First-principles data

HSE gives O1 Pr1 Sb1 Zn1 in #129 a calculated band gap of 0.95 eV. r²SCAN gives a Cu2 S4 Si1 Sr1(100) slab in #121 (6.1 Å film) a surface energy of 0.40 J/m2. DD-r2SCANH predicts that Ge1 N2 O1 Si1 in #25 has a calculated widest gap near the Fermi level of 6.724 eV and a calculated gap between filled and empty levels of 6.724 eV. GGA-PBEsol predicts that B5PAs3Sb in R3m has a volume of 14.0 Å³/atom. B3LYP predicts that ordered CuInSe₁.₂₅S₀.₇₅ in #44 (remark: doubtful: it includes the strain energy of another functional's geometry) has an energy of mixing from CuInS2 and CuInSe2 in the P-4m2 structure of 7.037 meV/atom. r²SCAN gives a neutral calcium-on-aluminum antisite defect (Ca_Al) in Al3 Ca2 Rh1 in #166 (24-atom cell) a density of states within about 0.4 eV of the Fermi level of 0.487 states/eV per atom. r²SCAN predicts that O2 Sc1 Y1 in #166 has a volume of 16.7 Å³/atom. BEEF-vdW predicts that a Co3 Ti4 W1(110) slab in #123 (6.4 Å film) (remark: doubtful: it includes the strain energy of another functional's geometry) has a surface energy of 2.23 J/m2. optB88-vdW gives neutral interstitial silicon (Siᵢ) in Al4 Pt1 Si1 in #166 (24-atom cell, from the pure elements) (remark: doubtful: it includes the strain energy of another functional's geometry) a formation energy of 2.07 eV. PET-MAD-S 1.6 (machine-learned potential) gives Cd1 S1 Se1 Te1 Zn2 in #8 a formation energy of -0.77 eV/atom. HSE gives substitutional copper on the gallium site (Cu_Ga) (4-fold site) in Al4 Ca2 Ga3 Zn1 in #115 (1 in 12) (remark: doubtful) a density of states within about 0.4 eV of the Fermi level of 0.186 states/eV per atom. r²SCAN predicts that Ba1 O6 Sb1 Ta1 in #149 has a transverse speed of sound in a polycrystal of 2.546 km/s and an elastic Debye temperature of 337.9 K.